First-principles data

Compound  Method  Remark  0 K thermochemical threshold energy [eV]
the gas-phase dissociative ionization e⁻ + BMe(NEtMe) → B(NEtMe)⁺ + CH3 + 2 e⁻  ωB97M-V//ωB97X-D3(BJ)  not checked against measurements  10.93